First-principles data

Calculations on the Al3PAs2(100) surface in I-4m2, no. 119 (4.0 Å thick film) with DFT (PBE) yield a surface energy per unit area of 0.61 J/m2. With DFT (PBEsol), we obtain for the BaAg2TiSe4(001) surface in I222, no. 23 (8.4 Å thick film) a surface energy per unit area of 0.25 J/m2. With DFT-LDA, we obtain for a (010)-oriented surface of titanium orthosilicate (TiSiO4) in Cmmm, no. 65 (9.4 Å thick film) a surface energy per unit area of 1.51 J/m2. With PET-MAD-S 1.6 (machine-learned potential), we obtain for the (111) surface of vacancy-ordered double perovskite Cs2PbCl6 in Fm-3m (6.3 Å film) a surface energy per unit area of 0.09 J/m2. With DFT (PBEsol), we obtain for the MgLiBi(110) surface in F-43m, no. 216 (11.4 Å thick film) (remark: doubtful: the reference from which the result counts may be unsound) a surface energy per unit area of 0.39 J/m2. In experiments on Ag (Fm-3m), the mean surface energy is 1.14 J/m² (crystal-vapor). With DFT (PBEsol), we obtain for the (0001) surface of hcp Ag in P63/mmc (11.8 Å film) a surface energy per unit area of 0.98 J/m2. Calculations on the (10-10) surface of W2Mo in P-3m1 (15.4 Å film) with r2SCAN meta-GGA yield a surface energy per unit area of 3.61 J/m2. Calculations on the ordered W0.75Mo0.25(010) surface in Cmmm, no. 65 (8.9 Å thick film) with DFT (PBEsol) yield a surface energy per unit area of 3.44 J/m2. With DFT (PBE), we obtain for the (110) surface of RuCoAl2 in P4/mmm (4.1 Å film) (remark: doubtful: it includes the strain energy of another functional's geometry) a surface energy per unit area of 2.27 J/m2. With PET-MAD-S 1.6 (machine-learned potential), we obtain for the IrCu2Al3(100) surface in Cmmm, no. 65 (8.4 Å thick film) a surface energy per unit area of 1.34 J/m2. Calculations on the (010) surface of HfMoAs2 in Imm2 (7.1 Å film) with PET-OMAD-S (machine-learned potential) yield a surface energy per unit area of 1.78 J/m2. Calculations on the NaCl-type indium(II) selenide(110) surface (4.2 Å thick film) with PW91 (remark: doubtful: it includes the strain energy of another functional's geometry) yield a surface energy per unit area of 0.25 J/m2.